First-principles data

1. orthorhombic ordered Cd0.75Zn0.25Te in #25: MACE-MPA-0 (machine-learned potential) shear modulus (Hill average) 13.52 GPa, Young's modulus (Hill average) 36.08 GPa, highest zone-centre vibration of the computed cell 156.1 cm⁻¹, Poisson's ratio (Hill average) 0.334, longitudinal speed of sound in a polycrystal 3.162 km/s, transverse speed of sound in a polycrystal 1.578 km/s
2. tetragonal Ga1 V2 in #139: PET-MAD-S 1.6 (machine-learned potential) shear modulus (Hill average) 55.71 GPa, Young's modulus (Hill average) 148.8 GPa, elastic constant C11 185.6 GPa, elastic constant C12 151.1 GPa, elastic constant C13 119.6 GPa, elastic constant C33 202.9 GPa
3. tetragonal In2 Mn1 in #123: PET-OMat-S (machine-learned potential) shear modulus (Hill average) 50.27 GPa, Young's modulus (Hill average) 134.1 GPa, elastic constant C11 199.3 GPa, elastic constant C12 65.14 GPa, elastic constant C13 103.2 GPa, elastic constant C33 323.9 GPa
4. In2GaPSb2 in I-4m2: PBEsol shear modulus (Hill average) 26.74 GPa, Young's modulus (Hill average) 68.51 GPa, elastic constant C11 92.76 GPa, elastic constant C12 23.44 GPa, elastic constant C13 39.82 GPa, elastic constant C33 77.36 GPa
5. monoclinic Ga2 Li2 S1 Te3 in #5: MACE-MPA-0 (machine-learned potential) shear modulus (Hill average) 12.70 GPa, Young's modulus (Hill average) 33.14 GPa, Poisson's ratio (Hill average) 0.304, longitudinal speed of sound in a polycrystal 3.259 km/s, transverse speed of sound in a polycrystal 1.729 km/s, elastic Debye temperature 190.0 K
6. triclinic Ga2 Nb1 Ni8 Ti1 in #2: PET-OMat-S (machine-learned potential) shear modulus (Hill average) 59.28 GPa, Young's modulus (Hill average) 159.8 GPa, highest zone-centre vibration of the computed cell 313.7 cm⁻¹, energy of mixing from TiNi4Ga and NbNi4Ga in the C2/m structure 1.029 meV/atom, Poisson's ratio (Hill average) 0.348, longitudinal speed of sound in a polycrystal 5.488 km/s
7. monoclinic Mo1 O6 Sr3 in #12: PBEsol shear modulus (Hill average) 34.78 GPa, Young's modulus (Hill average) 94.54 GPa, Poisson's ratio (Hill average) 0.359, longitudinal speed of sound in a polycrystal 5.536 km/s, transverse speed of sound in a polycrystal 2.596 km/s
8. Na2HOBr in P21/m: SevenNet-0 (machine-learned potential) shear modulus (Hill average) 9.32 GPa, Young's modulus (Hill average) 24.47 GPa, Poisson's ratio (Hill average) 0.312, longitudinal speed of sound in a polycrystal 3.543 km/s, transverse speed of sound in a polycrystal 1.851 km/s, elastic Debye temperature 237.8 K
9. monoclinic Cd1 Na1 O2 Rb1 in #12: PBEsol shear modulus (Hill average) 10.48 GPa, Young's modulus (Hill average) 29.08 GPa, highest zone-centre vibration of the computed cell 483.5 cm⁻¹, Poisson's ratio (Hill average) 0.388, longitudinal speed of sound in a polycrystal 3.529 km/s, transverse speed of sound in a polycrystal 1.510 km/s
10. monoclinic Co2 Fe1 Ni1 Zr2 in #12: EAM (force field) shear modulus (Hill average) 73.56 GPa, Young's modulus (Hill average) 192.9 GPa, Poisson's ratio (Hill average) 0.311, longitudinal speed of sound in a polycrystal 5.656 km/s, transverse speed of sound in a polycrystal 2.964 km/s, elastic Debye temperature 412.4 K
11. tetragonal As2 Ba2 Ca2 O1 in #139: PET-OMAD-S (machine-learned potential) shear modulus (Hill average) 29.11 GPa, Young's modulus (Hill average) 72.14 GPa, elastic constant C11 95.48 GPa, elastic constant C12 35.02 GPa, elastic constant C13 19.65 GPa, elastic constant C33 79.81 GPa
12. orthorhombic Ni5 Sn1 in #65: MACE-MPA-0 (machine-learned potential) shear modulus (Hill average) 72.76 GPa, Young's modulus (Hill average) 191.3 GPa, Poisson's ratio (Hill average) 0.315, longitudinal speed of sound in a polycrystal 5.378 km/s, transverse speed of sound in a polycrystal 2.796 km/s, elastic Debye temperature 404.0 K
13. Sr4N2HBr in R-3m: optB88-vdW shear modulus (Hill average) 30.61 GPa, Young's modulus (Hill average) 74.97 GPa, elastic constant C11 99.27 GPa, elastic constant C12 29.13 GPa, elastic constant C13 21.73 GPa
14. trigonal Cd1 S6 Se2 Zn7 in #156: Stillinger-Weber (force field) shear modulus (Hill average) 32.38 GPa, Young's modulus (Hill average) 85.75 GPa, elastic constant C11 123.3 GPa, elastic constant C12 58.27 GPa, elastic constant C13 57.97 GPa, elastic constant C33 138.2 GPa
15. α-stannous telluride: PET-OMAD-S (machine-learned potential) shear modulus (Hill average) 21.60 GPa, Young's modulus (Hill average) 55.52 GPa, energy relative to the rocksalt structure 0.44 meV/atom, Poisson's ratio (Hill average) 0.285, longitudinal speed of sound in a polycrystal 3.299 km/s, transverse speed of sound in a polycrystal 1.808 km/s; vs experiment: SnTe (Fm-3m): shear modulus 19.7 GPa (ultrasonic pulse echo), Young's modulus 51.2 GPa (ultrasonic pulse echo), Poisson's ratio 0.3 (ultrasonic pulse echo), longitudinal speed of sound 3005 m/s, transverse speed of sound 1838 m/s
16. trigonal Bi4 Cl1 I3 S4 in #156: rVV10 shear modulus (Hill average) 11.80 GPa, Young's modulus (Hill average) 30.46 GPa, elastic constant C11 57.99 GPa, elastic constant C12 20.70 GPa, elastic constant C13 13.04 GPa, elastic constant C33 27.35 GPa